DFT results

[PBE+D4] KAlF4, (100)-cut slab, about 7 Å thick (on the ordered crystal's own axes), with Br for the outermost F: ionization potential (IP) = 7.0 eV
[hybrid DFT (HSE06)] TiS3, neutral S vacancy (3-fold site) in a sheet, 32-atom cell (remark: doubtful): ionization potential (IP) = 6.1 eV
[DFT (r2SCAN)] zincblende ZnO (110) surface, 9.7 Å film: ionization potential (IP) = 6.1 eV; vs expt.: ZnO (P63mc): ionisation energy 7.7 eV (hole-blocking layer, quoted as HOMO level)
[DFT (PBE)] ordered GeTe0.25Se0.75, two-dimensional crystal: ionization potential (IP) = 4.4 eV
[PBE+D3(BJ)] ordered AlP0.6As0.4 (100) surface (Imm2, no. 44), 5.9 Å film: ionization potential (IP) = 5.3 eV
[SCAN] WMoS3Se, two-dimensional crystal (remark: doubtful): ionization potential (IP) = 6.1 eV
[DFT (PBE)] BaAl2Si2 (010) surface (Pnma, no. 62), 8.5 Å film: ionization potential (IP) = 3.7 eV
[DFT (r2SCAN)] Sc2O3 (0001) surface (P-3m1, no. 164), 11.1 Å film: ionization potential (IP) = 7.3 eV